First-principles data

CoCuO4 (space group I4_1md), 8 GPa by HSE03 => magnetic moment 0.4 Bohr magnetons per atom
V3Zn (space group Pm-3m) by WC => magnetic moment 0.2 Bohr magnetons per atom
CrIr2Ge (space group Fm-3m) by TM => magnetic moment 1.0 Bohr magnetons per atom
TiF3Cl (space group Pm-3m) by DFT (LDA) (remark: doubtful: the run may have ended in a false, metastable or unconverged electronic or spin state) => magnetic moment 0.0 Bohr magnetons per atom
VFeCoGa (space group F-43m), +1.6% uniaxial strain along [001] by DFT (r2SCAN) (remark: doubtful) => magnetic moment 0.3 Bohr magnetons per atom
Ta2MnOs (space group P4/mmm) by DFT (r2SCAN) => magnetic moment 0.0 Bohr magnetons per atom
Rb2CuNiCl6 (space group P-3m1), (0001)-plane biaxial strain: +1% by DFT (r2SCAN) (remark: doubtful) => magnetic moment 0.3 Bohr magnetons per atom
InGa2TiP4 (space group P-42m) by DFT (r2SCAN) => magnetic moment 0.1 Bohr magnetons per atom